With r2SCAN-D4/SMD//B3LYP-D4, we obtain for the aqueous cleavage of the Si-O bond of SiH2(SiH3)-OH (a cluster model of silicon) by F⁻ (3 further explicit waters, etchant at 1 mol/L, associative path) (remark: this method missed its lab check; the change with temperature is unreliable; rough, as its top isn't a saddle) a log10(k_Eyring/s⁻¹) per bond at 80 °C with 1 mol/L etchant of -0.6. Calculations on aqueous-phase scission of the aluminum–phosphorus bond in AlCl2(H2O)-PH2 (a molecular model for AlP) by HCl (3 further explicit waters, etchant at 1 mol/L, its parts already together, a path on which the metal first binds the new group) with PBE0-D3(BJ)/SMD//B3LYP-D4 (remark: this method missed its lab check; the change with temperature is unreliable; the metal has fewer neighbors than in many solids, so may react far more easily than its film; the metal may hold too few waters; ωB97M-V's barriers on metals are below measured ones) yield a base-10 logarithm of the per-bond Eyring rate in s⁻¹ at 80 °C and a pre-associated etchant concentration of 1 mol L⁻¹ of 5.2. Calculations on the aqueous cleavage of the Sn-O bond of Sn(OH)F2-OSn(OH)3 (a cluster model of SnO2) by F⁻ (3 further explicit waters, etchant at 1 mol/L, a path on which the metal first binds the new group) with PBE0-D3(BJ)/SMD//B3LYP-D4 (remark: this method missed its lab check; the change with temperature is unreliable; the metal has fewer neighbors than in many solids, so may react far more easily than its film; the metal may hold too few waters; ωB97M-V's barriers on metals are below measured ones; forms with a further bridge, which can be much lower, were left out) yield a log10(k_Eyring/s⁻¹) per bond at 80 °C with 1 mol/L etchant of 3.2. With r2SCAN-D4/SMD//B3LYP-D4, we obtain for aqueous HF-assisted peracetic acid oxidation of the Si-H bond of SiH(GeH3)2-H, a cluster model for SiGe (3 further explicit waters, etchant at 1 mol/L, its parts already together, one-step oxidation) (remark: this method missed its lab check; the change with temperature is unreliable) a base-10 logarithm of the per-bond Eyring rate in s⁻¹ at 80 °C and a pre-associated etchant concentration of 1 mol L⁻¹ of -1.6. With DLPNO-CCSD(T)/CBS//B3LYP-D4 plus ωB97M-V/SMD solvation, we obtain for the aqueous reaction of the OH⁻ ion with GeF3-NH2 (a model cluster for the oxidised surface of germanium nitride) that breaks the Ge–N bond (3 further explicit waters, etchant at 1 mol/L, associative path) (remark: this method missed its lab check; the change with temperature is unreliable) a log10(k_Eyring/s⁻¹) per bond at 80 °C with 1 mol/L etchant of 5.6. With LC-ωPBE-D3(BJ)/SMD//B3LYP-D4, we obtain for the aqueous cleavage of the Sn-O bond of SnF3-OSn(OH)3 (a cluster model of SnO2) by acid hydrolysis with H3O⁺ (3 further explicit waters, etchant at 1 mol/L, hydrolysis) (remark: this method missed its lab check; the change with temperature is unreliable; the metal has fewer neighbors than in many solids, so may react far more easily than its film; the metal may hold too few waters; ωB97M-V's barriers on metals are below measured ones; forms with a further bridge, which can be much lower, were left out) a log10(k_Eyring/s⁻¹) per bond at 80 °C with 1 mol/L etchant of 3.1 and a log10(k_Eyring/s⁻¹) per bond at 160 °C with 1 mol/L etchant of 4.9. With PBE0-D3(BJ)/SMD//B3LYP-D4, we obtain for HF2⁻-induced splitting of GeH2F-SiH3 (SiGe model cluster) at its Ge–Si bond under aqueous conditions (3 further explicit waters, etchant at 1 mol/L, associative path) (remark: this method missed its lab check; the change with temperature is unreliable; rough, as its top isn't a saddle; ωB97M-V's barriers for Ge and SiGe are far above those from measured etch rates) a log10(k_Eyring/s⁻¹) per bond at 80 °C with 1 mol/L etchant of -11.1. Calculations on the aqueous cleavage of the In-N bond of In(OH)2(H2O)-NHIn(OH)2(H2O) (a cluster model of InN) by H2O2 (keeping its O-O bond) (3 further explicit waters, etchant at 1 mol/L, a path on which the metal first binds the new group) with PBE0-D3(BJ)/SMD//B3LYP-D4 (remark: this method missed its lab check; the change with temperature is unreliable; the metal has fewer neighbors than in many solids, so may react far more easily than its film; the metal may hold too few waters; ωB97M-V's barriers on metals are below measured ones; forms with a further bridge, which can be much lower, were left out) yield a log10(k_Eyring/s⁻¹) per bond at 80 °C with 1 mol/L etchant of 4.3. With DLPNO-CCSD(T)/CBS//B3LYP-D4 plus ωB97M-V/SMD solvation, we obtain for the cleavage of the Si–H bond in the Si(SiH3)3–H cluster model of silicon by F⁻ in aqueous solution (2 further explicit waters, etchant at 1 mol/L, associative path) (remark: this method missed its lab check; the change with temperature is unreliable) a log10(k_Eyring/s⁻¹) per bond at 80 °C with 1 mol/L etchant of -4.6. Calculations on the cleavage of the Al–O bond by aqueous F⁻ in the AlF2(H2O)-OAl(OH)2(H2O) cluster model of Al2O3 (3 further explicit waters, etchant at 1 mol/L, a path on which the metal first binds the new group) with ωB97M-V/C-PCM//B3LYP-D4 (remark: this method missed its lab check; the change with temperature is unreliable; the metal has fewer neighbors than in many solids, so may react far more easily than its film; the metal may hold too few waters; ωB97M-V's barriers on metals are below measured ones; forms with a further bridge, which can be much lower, were left out) yield a log10(k_Eyring/s⁻¹) per bond at 80 °C with 1 mol/L etchant of 6.4. Calculations on the cleavage of the Si–Ge bond by aqueous F⁻ in the Si(GeH3)(OH)2-GeH3 cluster model of SiGe (4 further explicit waters, etchant at 1 mol/L, associative path) with ωB97M-V/C-PCM//B3LYP-D4 (remark: this method missed its lab check; the change with temperature is unreliable; ωB97M-V's barriers for Ge and SiGe are far above those from measured etch rates) yield a log10(k_Eyring/s⁻¹) per bond at 80 °C with 1 mol/L etchant of 7.7. Calculations on neutral hydrolysis in water of the Zr–O bond in the Zr silicate cluster model ZrF3–OSi(OH)3 (3 further explicit waters, in pure water, hydrolysis) with PBE0-D3(BJ)/SMD//B3LYP-D4 (remark: this method missed its lab check; the change with temperature is unreliable; the metal has fewer neighbors than in many solids, so may react far more easily than its film; the metal may hold too few waters; ωB97M-V's barriers on metals are below measured ones; forms with a further bridge, which can be much lower, were left out) yield a decadic logarithm of the Eyring–Polanyi rate per bond in s⁻¹ at 80 °C in neat water of 4.1 and a decadic logarithm of the Eyring–Polanyi rate per bond in s⁻¹ at 160 °C in neat water of 5.7. With r2SCAN-D4/SMD//B3LYP-D4, we obtain for the HF2⁻-induced splitting of the Si–Si linkage in SiH2(OH)-SiH3 (a molecular model of silicon) in water with NH4⁺ present (3 further explicit waters, etchant at 1 mol/L, its parts already together, associative path) (remark: this method missed its lab check; the change with temperature is unreliable; rough, as its top isn't a saddle) a base-10 logarithm of the per-bond Eyring rate in s⁻¹ at 80 °C and a pre-associated etchant concentration of 1 mol L⁻¹ of 1.0. With r2SCAN-D4/SMD//B3LYP-D4, we obtain for cleavage of the Si-C bond in Si(OH)3-CF3 by aqueous HF, a cluster model for as-deposited and plasma-treated low-k dielectrics (3 further explicit waters, etchant at 1 mol/L, associative path) (remark: this method missed its lab check; the change with temperature is unreliable) a log10(k_Eyring/s⁻¹) per bond at 80 °C with 1 mol/L etchant of 0.3. With r2SCAN-D4/SMD//B3LYP-D4, we obtain for Si–Si bond scission by OH⁻ in water for the silicon model cluster SiH2(SiH3)–SiH3 (4 further explicit waters, etchant at 1 mol/L, associative path) (remark: this method missed its lab check; the change with temperature is unreliable) a log10(k_Eyring/s⁻¹) per bond at 80 °C with 1 mol/L etchant of 2.2. With LC-ωPBE-D3(BJ)/SMD//B3LYP-D4, we obtain for the aqueous cleavage of the In-O bond of In(OH)2(H2O)-OSn(OH)3 (a cluster model of an oxide of In, Ga, Zn or Sn, such as IGZO or ITO) by HF with H3O⁺ (3 further explicit waters, etchant at 1 mol/L, its parts already together, a path on which the metal first binds the new group) (remark: this method missed its lab check; the change with temperature is unreliable; the metal has fewer neighbors than in many solids, so may react far more easily than its film; the metal may hold too few waters; ωB97M-V's barriers on metals are below measured ones; forms with a further bridge, which can be much lower, were left out) a base-10 logarithm of the per-bond Eyring rate in s⁻¹ at 80 °C and a pre-associated etchant concentration of 1 mol L⁻¹ of 5.8. Calculations on the aqueous oxidation of the Si-B bond of SiH2(OH)-BH3⁻ (a cluster model of boron-doped silicon) by H2O2 with F⁻ (3 further explicit waters, etchant at 1 mol/L, its parts already together, one-step oxidation) with r2SCAN-D4/SMD//B3LYP-D4 (remark: this method missed its lab check; the change with temperature is unreliable; continuum solvation is poor at so high a charge) yield a base-10 logarithm of the per-bond Eyring rate in s⁻¹ at 80 °C and a pre-associated etchant concentration of 1 mol L⁻¹ of -2.8. With LC-ωPBE-D3(BJ)/SMD//B3LYP-D4, we obtain for aqueous acid attack by H3O⁺ on cluster-modeled SiCN (SiF3-N(CH3)2) with hydrolytic Si-N bond rupture (3 further explicit waters, etchant at 1 mol/L, associative path) (remark: this method missed its lab check; the change with temperature is unreliable; ωB97M-V's Si-N barriers are far below those from measured etch rates) a log10(k_Eyring/s⁻¹) per bond at 80 °C with 1 mol/L etchant of 3.6 and a log10(k_Eyring/s⁻¹) per bond at 160 °C with 1 mol/L etchant of 3.6. Calculations on the aqueous cleavage of the Si-H bond of SiH(GeH3)(OH)-H (a cluster model of SiGe) by OH⁻ (3 further explicit waters, etchant at 1 mol/L, associative path) with ωB97M-V/C-PCM//B3LYP-D4 (remark: this method missed its lab check; the change with temperature is unreliable) yield a log10(k_Eyring/s⁻¹) per bond at 80 °C with 1 mol/L etchant of 4.9. With PBE0-D3(BJ)/SMD//B3LYP-D4, we obtain for Si–O scission in SiO2 by F⁻(aq) with NH4⁺(aq) (cluster model: SiF3-OSiH3) (3 further explicit waters, etchant at 1 mol/L, its parts already together, associative path) (remark: this method missed its lab check; the change with temperature is unreliable) a base-10 logarithm of the per-bond Eyring rate in s⁻¹ at 80 °C and a pre-associated etchant concentration of 1 mol L⁻¹ of 7.3. Calculations on the aqueous cleavage of the Si-O bond of SiH2(OSiH3)-OSiH3 (a cluster model of hydrogen silsesquioxane) by F⁻ (3 further explicit waters, etchant at 1 mol/L, associative path) with r2SCAN-D4/SMD//B3LYP-D4 (remark: this method missed its lab check; the change with temperature is unreliable; rough, as its top isn't a saddle) yield a log10(k_Eyring/s⁻¹) per bond at 80 °C with 1 mol/L etchant of 2.3. Calculations on the aqueous-phase oxidation of Ga(OH)2(H2O)-SbH2 (a model cluster for GaSb) with H2O2 at the Ga-Sb bond (3 further explicit waters, etchant at 1 mol/L, multistep oxidation) with PBE0-D3(BJ)/SMD//B3LYP-D4 (remark: this method missed its lab check; B3LYP-D4 and ωB97M-V disagree, so the saddle may be misplaced; the metal has fewer neighbors than in many solids, so may react far more easily than its film; the metal may hold too few waters; ωB97M-V's barriers on metals are below measured ones) yield a log10(k_Eyring/s⁻¹) per bond at 25 °C with 1 mol/L etchant of -3.4. Calculations on the aqueous oxidation of the Si-H bond of Si-H on the dimer of a nine-atom cage cut from Si(100) and capped with H (a cluster model of silicon) by H2O2 with F⁻ (3 further explicit waters, etchant at 1 mol/L, its parts already together, multistep oxidation) with PBE0-D3(BJ)/SMD//B3LYP-D4 (remark: this method missed its lab check; the change with temperature is unreliable) yield a base-10 logarithm of the per-bond Eyring rate in s⁻¹ at 80 °C and a pre-associated etchant concentration of 1 mol L⁻¹ of -5.3. With LC-ωPBE-D3(BJ)/SMD//B3LYP-D4, we obtain for the aqueous reaction of water with the SiO2 model cluster Si(OH)F2-OSiH3 that breaks the Si–O bond (1 further explicit water, in pure water, associative path) (remark: this method missed its lab check; the change with temperature is unreliable) a decadic logarithm of the Eyring–Polanyi rate per bond in s⁻¹ at 80 °C in neat water of 1.9 and a decadic logarithm of the Eyring–Polanyi rate per bond in s⁻¹ at 160 °C in neat water of 2.5.